BaCaMgMoO$_{6}$ (F$\bar{4}$3m); r2SCAN (remark: doubtful: the cell and its end members may not have kept one structure); mixing energy relative to Ba$_{2}$MgMoO$_{6}$ and Ca$_{2}$MgMoO$_{6}$ in the Fm$\bar{3}$m structure 19.41 meV atom⁻¹